Computed values

r2SCAN+rVV10 predicts that Nb5 cluster adsorbed on clean GaAs(110) (remark: this method missed its lab check; reactions weren't searched for, so a lower one may exist) has an energy of a form that breaks surface bonds, relative to the lowest intact form of -2.00 eV.

r2SCAN+rVV10 predicts that a 6-atom Ta cluster on bare β-Si3N4(0001) (remark: the surface is metastable, as it has a lower form; this method missed its lab check; reactions weren't searched for, so a lower one may exist) has an energy of a form that breaks surface bonds, relative to the lowest intact form of -1.92 eV.